GdRu2Pb2 (I4/mmm) / GGA-PBEsol / density of electronic states g(E) within roughly 0.2 eV on either side of the Fermi level: 0.917 states/eV per atom / spin polarization near the Fermi level: -27.02 % / highest spin magnetic moment among all atomic sites: 6.754 μB
Zr3N2 (R-3c), -1.5% biaxial strain in the (10-10) plane, other dimensions held / GGA-PBEsol / density of electronic states g(E) within roughly 0.2 eV on either side of the Fermi level: 0.404 states/eV per atom / strain-induced change in total energy: 10.85 meV/atom / avg. in-plane stress (+ = tension): -8.164 GPa
Al6 Fe1 Mo1 (C2/m, No. 12), -1.2% isotropic strain within the (100) plane / GGA-PBEsol / density of electronic states g(E) within roughly 0.2 eV on either side of the Fermi level: 0.544 states/eV per atom / strain-induced change in total energy: 3.965 meV/atom / avg. in-plane stress (+ = tension): -3.731 GPa
VTiSi2 (Pmmm) / LAK / density of electronic states g(E) within roughly 0.2 eV on either side of the Fermi level: 0.593 states/eV per atom
C2 N3 Zr5 (R-3m, No. 166), -3% isotropic strain within the (0001) plane / GGA-PBEsol / density of electronic states g(E) within roughly 0.2 eV on either side of the Fermi level: 0.246 states/eV per atom / strain-induced change in total energy: 37.36 meV/atom / avg. in-plane stress (+ = tension): -16.77 GPa
ordered Hf0.5Ti0.5O (R-3m, No. 166), pressure: 15 GPa / r²SCAN / density of electronic states g(E) within roughly 0.2 eV on either side of the Fermi level: 0.553 states/eV per atom / mean carrier speed at the Fermi energy: 4.333 10⁵ m/s
Ga1 Si1 (I-4m2, No. 119) / GGA-PBE / density of electronic states g(E) within roughly 0.2 eV on either side of the Fermi level: 0.460 states/eV per atom / mean carrier speed at the Fermi energy: 11.09 10⁵ m/s
Pd2 Si4 Ti1 Zr1 (Pm, No. 6) / LDA (VWN) / density of electronic states g(E) within roughly 0.2 eV on either side of the Fermi level: 0.313 states/eV per atom
Al5 Cu1 Mo1 W1 (P4/mmm, No. 123), +1.6% isotropic strain within the (001) plane / PW91 (remark: doubtful) / density of electronic states g(E) within roughly 0.2 eV on either side of the Fermi level: 0.138 states/eV per atom
Mo3 N2 (R3m, No. 160) / vdW-DF-C09 / density of electronic states g(E) within roughly 0.2 eV on either side of the Fermi level: 0.527 states/eV per atom
AgNiIn2 (Pmm2), at 16 GPa / GGA-PBEsol / density of electronic states g(E) within roughly 0.2 eV on either side of the Fermi level: 0.356 states/eV per atom / mean carrier speed at the Fermi energy: 7.631 10⁵ m/s
Al3 Co1 Ta1 Ti1 (Amm2, No. 38), ε_biax = +2.25% in the (010) plane, all other strains zero / r²SCAN / density of electronic states g(E) within roughly 0.2 eV on either side of the Fermi level: 0.431 states/eV per atom / strain-induced change in total energy: 14.07 meV/atom / avg. in-plane stress (+ = tension): 6.711 GPa
Nb1 O6 Sn1 Sr2 (P4/mmm, No. 123) / rVV10 / density of electronic states g(E) within roughly 0.2 eV on either side of the Fermi level: 0.419 states/eV per atom
ordered Sn0.5Ge0.25Si0.25 (R3m, No. 160), -2% [0001] uniaxial strain / DFT-LDA / density of electronic states g(E) within roughly 0.2 eV on either side of the Fermi level: 0.180 states/eV per atom / strain-induced change in total energy: 3.555 meV/atom / uniaxial stress σ (positive in tension): -1.927 GPa
Re1 S3 Se1 Sn1 (P3m1, No. 156), +2.4% strain along [0001], no Poisson relaxation / SCAN / density of electronic states g(E) within roughly 0.2 eV on either side of the Fermi level: 0.416 states/eV per atom
Bi1 Pb1 Sb1 Sn1 (R3m, No. 160), in the PbSnAsBi lattice / LAK / density of electronic states g(E) within roughly 0.2 eV on either side of the Fermi level: 0.447 states/eV per atom / mean carrier speed at the Fermi energy: 6.302 10⁵ m/s
Al2 B6 Co1 (R-3m, No. 166) / r²SCAN (remark: not the ground state) / density of electronic states g(E) within roughly 0.2 eV on either side of the Fermi level: 0.204 states/eV per atom / spin polarization near the Fermi level: -34.32 % / highest spin magnetic moment among all atomic sites: 1.903 μB
Ge2 Na6 Zn1 (C2/m, No. 12), in the Na6ZnSn2 lattice / r²SCAN / density of electronic states g(E) within roughly 0.2 eV on either side of the Fermi level: 0.050 states/eV per atom
Pd1 Pt2 Si4 Ti1 (Pm, No. 6) / AM05 / density of electronic states g(E) within roughly 0.2 eV on either side of the Fermi level: 0.569 states/eV per atom
fcc calcium / GGA-PBEsol / density of electronic states g(E) within roughly 0.2 eV on either side of the Fermi level: 1.314 states/eV per atom
1T-tantalum diselenide, -2.25% isotropic strain within the (0001) plane / rev-vdW-DF2 / density of electronic states g(E) within roughly 0.2 eV on either side of the Fermi level: 0.485 states/eV per atom / mean carrier speed at the Fermi energy: 5.748 10⁵ m/s / strain-induced change in total energy: 10.53 meV/atom / avg. in-plane stress (+ = tension): -3.555 GPa
Si4 Ti1 W2 Zr1 (Pmm2, No. 25), pressure: 8 GPa / LAK / density of electronic states g(E) within roughly 0.2 eV on either side of the Fermi level: 0.336 states/eV per atom
In2 Li1 Pt1 (Fm-3m, No. 225) / vdW-DF / density of electronic states g(E) within roughly 0.2 eV on either side of the Fermi level: 0.259 states/eV per atom / mean carrier speed at the Fermi energy: 10.68 10⁵ m/s / shear modulus (VRH average): 20.75 GPa / isotropic Young's modulus in the Voigt–Reuss–Hill (VRH) scheme: 56.39 GPa / elastic constant C11: 77.55 GPa / elastic constant C12: 61.10 GPa
dhcp aluminum / PW91 / density of electronic states g(E) within roughly 0.2 eV on either side of the Fermi level: 0.414 states/eV per atom